Relaxed structures from a DFT study of a Ga vacancy near the interface of pseudomorphic Al0.25Ga0.75N on GaN(0001)

They can include metastable forms and reference structures, such as a clean host or a free molecule. Learned potentials proposed many of the starting structures, and made any amorphous part.

A periodic cell (Al20Ga139N160, net moment 3 μB), relaxed in HSE06:
319
Lattice="12.7344 0 0 0 11.0283 0 0 0 25.7721" pbc="T T T"
N 3.184 1.84 0.665
N 6.367 1.841 0.71
N 9.548 1.839 0.666
N 12.732 1.842 0.71
N 1.589 4.598 0.707
N 4.778 4.595 0.71
N 7.956 4.594 0.713
N 11.141 4.595 0.71
N 3.183 7.354 0.709
N 6.367 7.352 0.668
N 9.549 7.354 0.712
N 12.733 7.351 0.665
N 1.593 10.108 0.709
N 4.775 10.107 0.706
N 7.96 10.109 0.711
N 11.137 10.107 0.706
Ga 1.595 0.923 1.319
Ga 4.773 0.92 1.327
Ga 7.962 0.922 1.335
Ga 11.133 0.92 1.327
Ga -0.001 3.682 1.341
Ga 3.182 3.676 1.327
Ga 6.366 3.676 1.35
Ga 9.55 3.671 1.337
Ga 1.586 6.439 1.336
Ga 4.779 6.437 1.336
Ga 7.953 6.435 1.336
Ga 11.146 6.437 1.336
Ga 3.186 9.189 1.34
Ga 6.367 9.184 1.335
Ga 9.548 9.19 1.348
Ga 12.729 9.184 1.327
N 1.592 0.921 3.289
N 4.774 0.916 3.283
N 7.96 0.92 3.293
N 11.138 0.916 3.283
N 0.002 3.682 3.291
N 3.179 3.68 3.283
N 6.364 3.675 3.303
N 9.551 3.672 3.295
N 1.589 6.44 3.295
N 4.775 6.435 3.294
N 7.956 6.432 3.294
N 11.143 6.435 3.294
N 3.187 9.192 3.291
N 6.367 9.187 3.293
N 9.549 9.189 3.301
N 12.728 9.19 3.283
Ga 0.004 1.836 3.899
Ga 3.177 1.837 3.903
Ga 6.364 1.835 3.932
Ga 9.552 1.836 3.935
Ga 1.591 4.6 3.929
Ga 4.771 4.595 3.932
Ga 7.959 4.593 3.933
Ga 11.143 4.595 3.932
Ga 9.549 7.35 3.931
Ga 3.184 7.356 3.932
Ga 6.367 7.351 3.934
Ga 12.732 7.357 3.935
Ga 1.59 10.117 3.899
Ga 4.776 10.11 3.928
Ga 7.957 10.11 3.931
Ga 11.141 10.11 3.928
N 3.364 1.945 5.823
N 12.552 1.945 5.821
N 1.59 9.901 5.821
N 6.372 1.834 5.889
N 9.544 1.835 5.891
N 1.591 4.61 5.888
N 4.777 4.603 5.889
N 7.958 4.591 5.889
N 11.138 4.601 5.889
N 3.191 7.351 5.89
N 6.37 7.352 5.89
N 9.546 7.351 5.888
N 12.725 7.35 5.892
N 4.785 10.105 5.887
N 7.958 10.109 5.888
N 11.132 10.105 5.887
Ga 7.958 0.916 6.531
Ga 6.364 3.673 6.527
Ga 9.551 3.673 6.527
Ga 1.591 6.449 6.529
Ga 4.781 6.435 6.531
Ga 7.958 6.428 6.527
Ga 11.133 6.434 6.531
Ga 6.374 9.186 6.529
Ga 9.541 9.185 6.529
Ga 4.795 0.893 6.552
Ga 11.121 0.892 6.553
Ga 0.012 3.711 6.552
Ga 3.17 3.712 6.552
Ga 3.218 9.188 6.553
Ga 12.698 9.188 6.553
N 4.783 0.915 8.49
N 7.958 0.918 8.485
N 11.133 0.915 8.49
N 3.183 3.687 8.49
N 6.366 3.676 8.485
N 9.549 3.676 8.483
N 12.732 3.687 8.492
N 1.591 6.436 8.484
N 4.777 6.434 8.485
N 7.958 6.432 8.482
N 11.138 6.434 8.485
N 3.191 9.185 8.493
N 6.367 9.19 8.484
N 9.548 9.19 8.486
N 12.725 9.186 8.49
N 1.59 0.92 8.591
Ga 0.007 1.833 9.095
Ga 3.174 1.834 9.092
Ga 6.368 1.838 9.126
Ga 9.547 1.839 9.123
Ga 1.592 4.599 9.131
Ga 4.777 4.597 9.125
Ga 7.959 4.595 9.121
Ga 11.137 4.597 9.126
Ga 3.184 7.349 9.126
Ga 12.732 7.35 9.124
Ga 6.368 7.353 9.121
Ga 9.548 7.351 9.123
Ga 1.589 10.12 9.096
Ga 4.777 10.11 9.132
Ga 7.957 10.11 9.124
Ga 11.14 10.109 9.132
N 3.191 1.843 11.069
N 6.369 1.836 11.08
N 9.547 1.839 11.075
N 12.725 1.841 11.075
N 1.593 4.598 11.083
N 4.775 4.599 11.08
N 7.96 4.597 11.077
N 11.136 4.599 11.08
N 3.184 7.347 11.081
N 6.367 7.353 11.074
N 9.549 7.35 11.079
N 12.732 7.35 11.075
N 1.588 10.101 11.075
N 4.779 10.11 11.084
N 7.956 10.111 11.08
N 11.142 10.11 11.084
Ga 1.593 0.921 11.691
Ga 4.771 0.923 11.715
Ga 7.96 0.92 11.718
Ga 11.141 0.923 11.715
Ga 3.184 3.672 11.714
Ga 6.367 3.676 11.706
Ga 9.549 3.674 11.717
Ga 12.731 3.674 11.703
Ga 1.589 6.435 11.719
Ga 4.777 6.435 11.718
Ga 7.956 6.434 11.717
Ga 11.142 6.435 11.718
Ga 0.001 9.188 11.715
Ga 3.18 9.191 11.704
Ga 6.367 9.188 11.719
Ga 9.549 9.19 11.708
N 1.621 0.937 13.665
N 4.745 0.937 13.677
N 7.988 0.937 13.678
N 11.11 0.937 13.677
N 3.183 3.643 13.676
N 9.549 3.642 13.677
N 6.366 3.676 13.653
N 12.733 3.678 13.653
N 1.56 6.452 13.678
N 4.805 6.451 13.678
N 7.928 6.45 13.677
N 11.171 6.451 13.678
N 3.183 9.19 13.653
N 6.367 9.155 13.678
N 9.549 9.19 13.655
N 12.732 9.155 13.677
Ga 0.002 1.839 14.286
Al 3.18 1.837 14.272
Ga 6.365 1.84 14.292
Al 9.55 1.838 14.279
Ga 1.589 4.594 14.291
Ga 4.775 4.594 14.292
Ga 7.956 4.594 14.293
Ga 11.143 4.594 14.292
Ga 3.183 7.355 14.293
Al 6.366 7.352 14.28
Ga 9.549 7.354 14.293
Al 12.733 7.353 14.279
Ga 1.592 10.112 14.286
Ga 4.772 10.109 14.291
Ga 7.959 10.109 14.294
Ga 11.14 10.109 14.291
N 3.182 1.838 16.17
N 9.55 1.839 16.174
N -0.001 1.873 16.245
N 6.366 1.874 16.249
N 1.56 4.578 16.248
N 4.805 4.578 16.249
N 7.927 4.578 16.249
N 11.171 4.578 16.249
N -0.001 7.353 16.174
N 3.183 7.388 16.249
N 6.366 7.353 16.174
N 9.549 7.388 16.25
N 1.621 10.093 16.245
N 4.744 10.092 16.248
N 7.988 10.092 16.25
N 11.111 10.092 16.248
Ga 1.598 0.924 16.848
Ga 4.766 0.924 16.849
Ga 11.135 0.924 16.849
Al -0.001 3.676 16.845
Ga 3.182 3.667 16.849
Al 6.366 3.676 16.847
Ga 1.583 6.437 16.85
Ga -0.001 9.183 16.849
Al 3.182 9.191 16.845
Al 9.55 9.191 16.847
Ga 7.965 0.924 16.851
Ga 9.55 3.668 16.851
Ga 4.781 6.438 16.851
Ga 7.951 6.438 16.851
Ga 11.149 6.438 16.851
Ga 6.365 9.183 16.851
N 6.366 3.677 18.739
N 12.733 3.676 18.738
N 3.182 9.191 18.738
N 9.549 9.191 18.739
N 1.623 0.938 18.806
N 4.742 0.938 18.807
N 7.99 0.938 18.808
N 11.109 0.938 18.807
N 3.182 3.639 18.807
N 9.549 3.639 18.808
N 1.558 6.452 18.808
N 4.807 6.452 18.808
N 7.925 6.452 18.808
N 11.174 6.452 18.808
N -0.001 9.153 18.807
N 6.366 9.153 18.808
Ga -0.001 1.846 19.41
Al 3.182 1.839 19.409
Ga 6.366 1.846 19.41
Al 9.55 1.839 19.409
Ga 1.584 4.591 19.409
Ga 4.781 4.592 19.41
Ga 7.951 4.592 19.411
Ga 11.148 4.592 19.41
Al -0.001 7.353 19.409
Ga 3.182 7.361 19.41
Al 6.366 7.353 19.41
Ga 9.55 7.36 19.411
Ga 1.597 10.106 19.409
Ga 4.767 10.106 19.41
Ga 7.964 10.106 19.41
Ga 11.135 10.106 19.41
N 3.183 1.839 21.299
N 9.55 1.839 21.299
N 6.366 7.352 21.3
N 12.733 7.353 21.299
N -0.001 1.876 21.368
N 6.366 1.876 21.369
N 1.558 4.577 21.368
N 4.807 4.577 21.369
N 7.925 4.577 21.369
N 11.173 4.577 21.369
N 3.183 7.39 21.368
N 9.549 7.39 21.369
N 1.623 10.091 21.368
N 4.742 10.091 21.369
N 7.99 10.091 21.369
N 11.109 10.091 21.369
Ga 1.598 0.924 21.97
Ga 4.767 0.924 21.97
Ga 7.965 0.924 21.97
Ga 11.134 0.924 21.97
Ga 3.183 3.668 21.97
Al 6.366 3.677 21.972
Ga 9.549 3.668 21.971
Al 12.733 3.677 21.971
Ga 1.583 6.438 21.969
Ga 4.782 6.438 21.971
Ga 7.95 6.438 21.972
Ga 11.149 6.438 21.97
Al 3.182 9.191 21.971
Ga 6.366 9.182 21.97
Al 9.549 9.19 21.971
Ga 12.733 9.182 21.97
N 1.625 0.94 23.928
N 4.74 0.94 23.927
N 7.992 0.939 23.928
N 11.106 0.94 23.928
N 3.183 3.638 23.928
N 9.549 3.637 23.928
N 6.366 3.677 23.866
N 12.732 3.677 23.865
N 1.556 6.454 23.926
N 4.809 6.454 23.928
N 7.923 6.453 23.93
N 11.175 6.454 23.928
N 3.182 9.19 23.865
N 6.367 9.15 23.928
N 9.548 9.19 23.865
N 12.733 9.151 23.927
Al 3.183 1.839 24.536
Ga 6.367 1.844 24.528
Al 9.549 1.839 24.538
Ga 12.732 1.844 24.526
Ga 1.586 4.595 24.526
Ga 4.78 4.594 24.529
Ga 7.953 4.593 24.531
Ga 11.144 4.594 24.529
Ga 3.183 7.357 24.528
Al 6.366 7.352 24.54
Ga 9.549 7.357 24.53
Al 12.733 7.352 24.537
Ga 1.595 10.106 24.526
Ga 4.771 10.107 24.526
Ga 7.962 10.107 24.53
Ga 11.136 10.107 24.526

A periodic cell (Al20Ga139N160, net moment 1 μB), relaxed in HSE06:
319
Lattice="12.7344 0 0 0 11.0283 0 0 0 25.7721" pbc="T T T"
N 3.183 1.84 0.664
N 6.369 1.841 0.709
N 9.551 1.839 0.665
N 12.733 1.842 0.704
N 1.587 4.597 0.706
N 4.779 4.596 0.708
N 7.957 4.594 0.713
N 11.144 4.593 0.71
N 3.183 7.353 0.708
N 6.367 7.352 0.667
N 9.55 7.354 0.711
N 12.732 7.35 0.663
N 1.592 10.108 0.708
N 4.775 10.107 0.704
N 7.96 10.109 0.711
N 11.137 10.11 0.705
Ga 1.59 0.925 1.326
Ga 4.773 0.921 1.324
Ga 7.967 0.923 1.336
Ga 11.139 0.923 1.34
Ga 3.181 3.677 1.324
Ga 6.367 3.676 1.348
Ga 9.552 3.669 1.339
Ga 1.584 6.437 1.334
Ga 4.78 6.437 1.333
Ga 7.955 6.435 1.336
Ga 11.146 6.433 1.337
Ga 3.185 9.189 1.336
Ga 6.368 9.185 1.333
Ga 9.551 9.191 1.348
Ga 12.727 9.183 1.324
Ga -0.001 3.674 1.353
N 1.59 0.923 3.286
N 4.777 0.917 3.28
N 7.962 0.921 3.292
N 11.144 0.918 3.286
N 0.003 3.676 3.295
N 3.18 3.682 3.279
N 6.365 3.676 3.302
N 9.552 3.672 3.295
N 1.588 6.44 3.293
N 4.776 6.435 3.292
N 7.956 6.432 3.293
N 11.142 6.433 3.293
N 3.188 9.19 3.288
N 6.366 9.188 3.292
N 9.548 9.189 3.3
N 12.726 9.188 3.278
Ga 3.172 1.837 3.884
Ga 6.367 1.835 3.925
Ga 9.56 1.835 3.94
Ga 1.585 4.597 3.927
Ga 4.771 4.595 3.925
Ga 7.962 4.592 3.93
Ga 11.148 4.59 3.937
Ga 3.181 7.354 3.925
Ga 6.367 7.351 3.929
Ga 9.55 7.351 3.93
Ga 12.729 7.356 3.929
Ga 1.586 10.121 3.88
Ga 4.776 10.11 3.92
Ga 7.959 10.111 3.926
Ga 11.14 10.116 3.927
Ga 0.003 1.837 3.993
N 3.388 1.957 5.806
N 1.59 9.874 5.804
N 6.37 1.836 5.887
N 9.539 1.833 5.892
N 12.686 1.868 5.878
N 1.584 4.61 5.886
N 4.777 4.603 5.887
N 7.957 4.594 5.888
N 11.137 4.609 5.891
N 3.186 7.347 5.888
N 6.368 7.352 5.888
N 9.543 7.357 5.888
N 12.722 7.353 5.889
N 4.783 10.104 5.886
N 7.953 10.111 5.886
N 11.127 10.113 5.886
Ga 4.809 0.888 6.544
Ga 7.968 0.918 6.522
Ga 11.186 0.938 6.511
Ga 0.003 3.633 6.51
Ga 3.162 3.725 6.536
Ga 6.367 3.675 6.52
Ga 9.558 3.671 6.515
Ga 1.58 6.44 6.521
Ga 4.782 6.435 6.522
Ga 7.96 6.43 6.521
Ga 11.13 6.428 6.521
Ga 3.225 9.176 6.544
Ga 6.378 9.185 6.524
Ga 9.544 9.196 6.522
Ga 12.681 9.188 6.537
N 4.781 0.915 8.487
N 7.954 0.917 8.481
N 11.13 0.918 8.482
N 3.181 3.689 8.483
N 6.363 3.676 8.482
N 9.546 3.677 8.479
N 12.728 3.69 8.484
N 1.588 6.437 8.482
N 4.776 6.436 8.48
N 7.955 6.434 8.48
N 11.134 6.439 8.481
N 3.189 9.186 8.489
N 6.364 9.192 8.482
N 9.546 9.193 8.484
N 12.722 9.189 8.484
N 1.593 0.919 8.75
Ga 6.376 1.84 9.121
Ga 9.544 1.84 9.11
Ga 3.228 1.87 9.124
Ga 12.683 1.867 9.11
Ga 1.58 4.599 9.121
Ga 4.779 4.603 9.119
Ga 7.96 4.597 9.114
Ga 11.133 4.602 9.112
Ga 3.183 7.341 9.122
Ga 12.724 7.346 9.117
Ga 6.368 7.354 9.117
Ga 9.545 7.355 9.117
Ga 1.585 10.055 9.128
Ga 4.779 10.108 9.133
Ga 7.956 10.111 9.12
Ga 11.134 10.118 9.122
N 3.19 1.845 11.079
N 6.365 1.837 11.077
N 9.546 1.84 11.069
N 12.724 1.842 11.081
N 1.591 4.599 11.078
N 4.771 4.599 11.075
N 7.958 4.598 11.073
N 11.135 4.6 11.074
N 3.182 7.349 11.077
N 6.365 7.354 11.071
N 9.546 7.352 11.076
N 12.73 7.353 11.071
N 1.587 10.101 11.085
N 4.776 10.112 11.083
N 7.953 10.112 11.077
N 11.141 10.112 11.079
Ga 1.588 0.923 11.707
Ga 4.777 0.921 11.722
Ga 7.96 0.922 11.715
Ga 11.133 0.922 11.716
Ga 3.181 3.683 11.72
Ga 6.366 3.678 11.703
Ga 9.547 3.675 11.711
Ga 12.728 3.682 11.704
Ga 1.586 6.437 11.716
Ga 4.777 6.436 11.716
Ga 7.955 6.435 11.713
Ga 11.139 6.435 11.714
Ga 3.185 9.187 11.711
Ga 6.368 9.188 11.718
Ga 9.546 9.191 11.704
Ga 12.725 9.186 11.72
N 1.62 0.938 13.669
N 4.744 0.937 13.678
N 7.986 0.938 13.675
N 11.109 0.938 13.676
N 3.181 3.644 13.677
N 9.547 3.643 13.673
N 6.364 3.677 13.65
N 12.731 3.679 13.651
N 1.559 6.453 13.675
N 4.803 6.452 13.675
N 7.926 6.452 13.674
N 11.169 6.452 13.674
N 3.182 9.191 13.655
N 6.365 9.156 13.676
N 9.547 9.191 13.651
N 12.73 9.157 13.677
Al 3.18 1.839 14.277
Ga 6.366 1.842 14.293
Al 9.548 1.84 14.277
Ga 12.732 1.841 14.289
Ga 1.587 4.596 14.293
Ga 4.776 4.596 14.293
Ga 7.955 4.596 14.291
Ga 11.14 4.596 14.291
Ga 3.181 7.354 14.294
Al 6.365 7.353 14.279
Ga 9.548 7.355 14.291
Al 12.731 7.353 14.279
Ga 1.59 10.111 14.291
Ga 4.772 10.109 14.295
Ga 7.958 10.11 14.293
Ga 11.137 10.11 14.293
N 3.181 1.839 16.171
N 9.548 1.84 16.171
N 6.365 1.875 16.248
N 12.732 1.874 16.245
N 1.559 4.579 16.247
N 4.804 4.579 16.248
N 7.926 4.579 16.246
N 11.17 4.579 16.246
N 3.182 7.388 16.248
N 6.365 7.353 16.172
N 9.548 7.388 16.247
N 12.732 7.353 16.172
N 1.62 10.093 16.246
N 4.743 10.093 16.248
N 7.987 10.093 16.247
N 11.11 10.093 16.247
Ga 11.133 0.925 16.85
Al 6.365 3.678 16.847
Al 12.732 3.677 16.846
Al 3.181 9.192 16.847
Al 9.548 9.191 16.847
Ga 1.597 0.925 16.85
Ga 4.766 0.925 16.851
Ga 7.964 0.925 16.851
Ga 3.181 3.669 16.85
Ga 9.548 3.669 16.85
Ga 1.582 6.438 16.851
Ga 4.781 6.439 16.852
Ga 7.95 6.438 16.851
Ga 11.147 6.438 16.851
Ga 6.365 9.183 16.852
Ga 12.732 9.183 16.85
N 6.365 3.677 18.738
N 12.732 3.677 18.737
N 3.181 9.191 18.738
N 9.549 9.191 18.738
N 1.622 0.939 18.806
N 4.741 0.939 18.806
N 7.99 0.939 18.806
N 11.108 0.939 18.805
N 3.182 3.64 18.806
N 9.549 3.64 18.806
N 1.557 6.453 18.807
N 4.806 6.453 18.807
N 7.925 6.453 18.806
N 11.173 6.453 18.806
N 6.365 9.154 18.807
N 12.732 9.154 18.806
Al 3.182 1.839 19.41
Ga 6.366 1.847 19.411
Al 9.549 1.839 19.409
Ga 12.732 1.847 19.41
Ga 1.583 4.592 19.41
Ga 4.78 4.592 19.411
Ga 7.951 4.592 19.411
Ga 11.147 4.592 19.41
Ga 3.182 7.361 19.411
Al 6.366 7.353 19.41
Ga 9.549 7.361 19.411
Al 12.732 7.353 19.409
Ga 1.596 10.107 19.411
Ga 4.767 10.106 19.411
Ga 7.964 10.107 19.411
Ga 11.134 10.106 19.41
N 3.182 1.839 21.298
N 9.549 1.839 21.297
N 6.366 7.353 21.299
N 12.732 7.353 21.298
N 6.366 1.876 21.368
N 12.733 1.876 21.366
N 1.558 4.577 21.367
N 4.806 4.577 21.368
N 7.926 4.577 21.368
N 11.173 4.577 21.367
N 3.182 7.39 21.367
N 9.549 7.39 21.367
N 1.622 10.091 21.367
N 4.742 10.091 21.368
N 7.99 10.092 21.367
N 11.108 10.091 21.367
Ga 1.598 0.924 21.971
Ga 4.767 0.925 21.971
Ga 7.966 0.924 21.971
Ga 11.133 0.924 21.97
Ga 3.182 3.668 21.971
Al 6.366 3.677 21.972
Ga 9.549 3.668 21.972
Al 12.732 3.677 21.971
Ga 1.582 6.438 21.97
Ga 4.782 6.439 21.971
Ga 7.95 6.438 21.973
Ga 11.148 6.438 21.971
Al 3.182 9.191 21.972
Ga 6.367 9.182 21.971
Al 9.549 9.191 21.972
Ga 12.732 9.182 21.971
N 1.625 0.94 23.926
N 4.741 0.94 23.927
N 7.993 0.939 23.927
N 11.107 0.94 23.924
N 3.183 3.638 23.927
N 9.55 3.637 23.927
N 6.367 3.677 23.865
N 12.732 3.677 23.863
N 1.556 6.454 23.925
N 4.809 6.454 23.927
N 7.924 6.453 23.928
N 11.175 6.453 23.927
N 3.182 9.19 23.864
N 6.367 9.15 23.926
N 9.549 9.19 23.864
N 12.732 9.151 23.926
Al 3.183 1.839 24.537
Ga 6.368 1.844 24.529
Al 9.551 1.839 24.54
Ga 12.732 1.845 24.527
Ga 1.584 4.594 24.528
Ga 4.78 4.594 24.528
Ga 7.955 4.593 24.532
Ga 11.146 4.593 24.532
Ga 3.182 7.356 24.527
Al 6.367 7.352 24.539
Ga 9.55 7.358 24.531
Al 12.732 7.352 24.537
Ga 1.594 10.107 24.527
Ga 4.771 10.107 24.525
Ga 7.963 10.107 24.53
Ga 11.136 10.108 24.528

A periodic cell (Al20Ga139N160, charge -1, net moment 2 μB), relaxed in HSE06:
319
Lattice="12.7344 0 0 0 11.0283 0 0 0 25.7721" pbc="T T T"
N 0.001 1.843 0.706
N 3.187 1.842 0.656
N 6.37 1.843 0.705
N 9.55 1.841 0.664
N 1.591 4.6 0.701
N 4.781 4.596 0.705
N 7.958 4.595 0.713
N 11.142 4.597 0.708
N 0.001 7.352 0.663
N 3.186 7.354 0.706
N 6.369 7.354 0.666
N 9.551 7.356 0.712
N 1.596 10.109 0.705
N 4.778 10.109 0.7
N 7.962 10.11 0.71
N 11.139 10.108 0.704
Ga 1.604 0.928 1.328
Ga 4.772 0.923 1.337
Ga 7.962 0.925 1.342
Ga 11.136 0.922 1.33
Ga 0.003 3.684 1.342
Ga 3.185 3.674 1.337
Ga 9.551 3.672 1.342
Ga 1.589 6.438 1.34
Ga 4.781 6.435 1.342
Ga 7.954 6.436 1.342
Ga 11.149 6.438 1.341
Ga 3.191 9.19 1.341
Ga 6.367 9.187 1.34
Ga 12.733 9.185 1.329
Ga 6.365 3.676 1.357
Ga 9.551 9.192 1.353
N 1.602 0.927 3.28
N 4.78 0.915 3.272
N 7.963 0.922 3.293
N 11.141 0.918 3.28
N 0.005 3.686 3.286
N 3.18 3.687 3.273
N 6.365 3.676 3.303
N 9.554 3.674 3.297
N 1.591 6.443 3.294
N 4.779 6.437 3.293
N 7.959 6.433 3.296
N 11.147 6.436 3.295
N 3.192 9.193 3.285
N 6.371 9.188 3.293
N 9.553 9.191 3.303
N 12.731 9.191 3.28
Ga 0.018 1.837 3.889
Ga 6.358 1.834 3.946
Ga 9.555 1.836 3.941
Ga 1.601 4.598 3.935
Ga 4.766 4.593 3.947
Ga 7.957 4.592 3.939
Ga 11.148 4.595 3.938
Ga 0.003 7.359 3.941
Ga 3.188 7.359 3.937
Ga 6.367 7.354 3.942
Ga 9.552 7.351 3.936
Ga 1.598 10.128 3.888
Ga 4.778 10.12 3.934
Ga 7.959 10.113 3.936
Ga 11.147 10.113 3.932
Ga 3.197 1.848 3.982
N 3.281 1.898 5.837
N 12.524 1.959 5.803
N 1.59 9.866 5.803
N 6.389 1.833 5.893
N 9.552 1.835 5.894
N 1.599 4.611 5.887
N 4.784 4.62 5.894
N 7.963 4.595 5.892
N 11.142 4.601 5.893
N 12.729 7.348 5.895
N 3.193 7.358 5.892
N 6.375 7.362 5.894
N 9.55 7.352 5.891
N 4.788 10.114 5.886
N 7.965 10.111 5.891
N 11.137 10.105 5.89
Ga 4.727 0.944 6.518
Ga 7.954 0.921 6.534
Ga 3.18 3.629 6.518
Ga 6.356 3.67 6.52
Ga 9.553 3.674 6.53
Ga 1.603 6.439 6.531
Ga 4.783 6.434 6.532
Ga 7.957 6.43 6.529
Ga 11.138 6.432 6.534
Ga 6.37 9.201 6.53
Ga 9.543 9.186 6.533
Ga 11.12 0.89 6.565
Ga 0.027 3.714 6.556
Ga 3.229 9.198 6.557
Ga 12.697 9.181 6.565
N 4.776 0.918 8.483
N 7.957 0.919 8.49
N 11.129 0.915 8.499
N 3.183 3.68 8.483
N 6.366 3.676 8.484
N 9.549 3.676 8.486
N 12.731 3.682 8.496
N 1.591 6.434 8.488
N 4.776 6.435 8.489
N 7.958 6.433 8.486
N 11.138 6.431 8.489
N 3.186 9.187 8.497
N 6.366 9.192 8.487
N 9.548 9.189 8.491
N 12.723 9.181 8.498
N 1.568 0.906 8.609
Ga 0.029 1.816 9.107
Ga 3.135 1.812 9.067
Ga 6.352 1.834 9.113
Ga 9.546 1.838 9.125
Ga 1.601 4.588 9.121
Ga 4.765 4.588 9.112
Ga 7.954 4.593 9.117
Ga 11.141 4.591 9.125
Ga 0.001 7.348 9.125
Ga 9.548 7.35 9.123
Ga 3.183 7.353 9.124
Ga 6.364 7.354 9.118
Ga 1.586 10.146 9.107
Ga 4.771 10.123 9.121
Ga 7.954 10.112 9.123
Ga 11.143 10.11 9.136
N 3.194 1.845 11.078
N 6.367 1.835 11.079
N 9.543 1.838 11.08
N 12.71 1.846 11.1
N 1.591 4.597 11.084
N 4.774 4.598 11.078
N 7.959 4.597 11.079
N 11.133 4.599 11.084
N 3.184 7.345 11.084
N 12.729 7.346 11.08
N 6.367 7.353 11.076
N 9.547 7.35 11.082
N 1.586 10.085 11.1
N 4.776 10.109 11.084
N 7.954 10.11 11.083
N 11.141 10.109 11.091
Ga 1.591 0.92 11.666
Ga 4.764 0.925 11.707
Ga 7.954 0.921 11.713
Ga 11.138 0.924 11.719
Ga 3.183 3.666 11.706
Ga 6.362 3.674 11.697
Ga 9.547 3.673 11.714
Ga 12.73 3.674 11.704
Ga 1.589 6.431 11.714
Ga 4.776 6.431 11.711
Ga 7.954 6.433 11.713
Ga 11.141 6.433 11.716
Ga 0.001 9.184 11.719
Ga 3.179 9.188 11.704
Ga 6.362 9.189 11.713
Ga 9.547 9.191 11.706
N 1.619 0.936 13.664
N 4.746 0.935 13.679
N 7.986 0.936 13.68
N 11.105 0.934 13.686
N 3.182 3.645 13.678
N 9.547 3.641 13.68
N 6.365 3.676 13.652
N 12.731 3.681 13.66
N 7.926 6.449 13.678
N 1.559 6.452 13.68
N 4.805 6.45 13.678
N 11.169 6.45 13.681
N 3.185 9.188 13.659
N 6.366 9.155 13.679
N 9.546 9.189 13.657
N 12.728 9.152 13.686
Ga 0.002 1.837 14.278
Al 3.178 1.836 14.263
Ga 6.363 1.839 14.287
Al 9.547 1.837 14.277
Ga 1.589 4.594 14.288
Ga 4.774 4.593 14.286
Ga 7.954 4.593 14.288
Ga 11.142 4.594 14.291
Ga 3.182 7.354 14.289
Al 6.365 7.352 14.275
Ga 9.548 7.353 14.29
Al 12.732 7.352 14.278
Ga 1.591 10.114 14.278
Ga 4.772 10.109 14.287
Ga 7.957 10.109 14.29
Ga 11.138 10.108 14.291
N 3.182 1.838 16.167
N 9.548 1.839 16.175
N 6.366 1.874 16.248
N 12.733 1.873 16.245
N 1.56 4.578 16.25
N 4.805 4.578 16.248
N 7.926 4.578 16.248
N 3.182 7.386 16.25
N 6.366 7.352 16.173
N 12.732 7.351 16.176
N 1.62 10.092 16.244
N 4.744 10.092 16.249
N 7.987 10.092 16.25
N 11.17 4.578 16.251
N 9.549 7.387 16.25
N 11.109 10.091 16.252
Ga 1.597 0.923 16.841
Ga 4.765 0.924 16.843
Ga 7.963 0.924 16.848
Ga 11.135 0.924 16.845
Ga 3.182 3.666 16.843
Al 6.365 3.676 16.843
Ga 9.548 3.668 16.848
Al 12.733 3.675 16.841
Ga 1.584 6.436 16.847
Ga 4.781 6.437 16.846
Ga 7.95 6.437 16.848
Ga 11.148 6.437 16.849
Ga 0 9.183 16.845
Al 3.181 9.191 16.84
Ga 6.365 9.182 16.847
Al 9.549 9.191 16.845
N 6.366 3.677 18.737
N 12.733 3.676 18.736
N 3.182 9.191 18.735
N 9.549 9.19 18.739
N 1.623 0.939 18.803
N 4.742 0.938 18.804
N 7.99 0.938 18.807
N 11.109 0.938 18.806
N 3.183 3.639 18.804
N 9.549 3.639 18.807
N 1.558 6.452 18.807
N 4.807 6.452 18.806
N 7.925 6.452 18.807
N 11.173 6.452 18.808
N -0.001 9.153 18.805
N 6.366 9.153 18.806
Ga -0.001 1.846 19.406
Al 3.182 1.839 19.405
Ga 6.366 1.846 19.407
Al 9.55 1.839 19.407
Ga 1.584 4.591 19.406
Ga 4.781 4.592 19.407
Ga 7.951 4.592 19.409
Ga 11.148 4.591 19.408
Al -0.001 7.353 19.407
Ga 3.183 7.361 19.406
Al 6.366 7.353 19.407
Ga 9.549 7.36 19.409
Ga 1.597 10.107 19.406
Ga 4.767 10.106 19.406
Ga 7.964 10.106 19.408
Ga 11.135 10.106 19.407
N 3.183 1.839 21.294
N 9.55 1.839 21.297
N -0.001 7.353 21.296
N 6.368 7.353 21.297
N -0.001 1.876 21.365
N 6.367 1.877 21.365
N 1.559 4.577 21.364
N 4.808 4.578 21.365
N 7.926 4.578 21.367
N 11.174 4.578 21.366
N 3.184 7.391 21.364
N 9.55 7.39 21.367
N 1.624 10.092 21.364
N 4.743 10.091 21.365
N 7.991 10.092 21.366
N 11.109 10.091 21.366
Ga 1.599 0.924 21.968
Ga 4.768 0.924 21.968
Ga 7.966 0.924 21.97
Ga 11.134 0.925 21.969
Al -0.001 3.677 21.97
Ga 3.184 3.669 21.968
Al 6.367 3.677 21.971
Ga 9.55 3.669 21.971
Ga 1.584 6.439 21.968
Ga 4.783 6.439 21.97
Ga 7.951 6.438 21.973
Ga 11.149 6.439 21.971
Ga 0 9.183 21.969
Al 3.183 9.191 21.969
Ga 6.367 9.182 21.97
Al 9.55 9.191 21.971
N 1.627 0.941 23.922
N 4.742 0.94 23.921
N 7.994 0.94 23.924
N 11.108 0.941 23.924
N 3.185 3.639 23.921
N 9.55 3.638 23.926
N -0.001 3.678 23.861
N 6.368 3.678 23.862
N 1.558 6.456 23.922
N 4.811 6.455 23.924
N 7.925 6.454 23.928
N 11.176 6.455 23.925
N 0 9.152 23.924
N 3.184 9.191 23.86
N 6.369 9.151 23.924
N 9.55 9.191 23.863
Ga 0.001 1.845 24.528
Al 3.185 1.841 24.535
Ga 6.368 1.845 24.531
Al 9.55 1.84 24.54
Ga 1.589 4.596 24.527
Ga 4.781 4.594 24.531
Ga 7.954 4.593 24.535
Ga 11.146 4.594 24.531
Al 0.001 7.353 24.538
Ga 3.185 7.358 24.529
Al 6.367 7.353 24.542
Ga 9.551 7.358 24.534
Ga 1.597 10.108 24.528
Ga 4.773 10.108 24.527
Ga 7.963 10.108 24.533
Ga 11.137 10.107 24.527
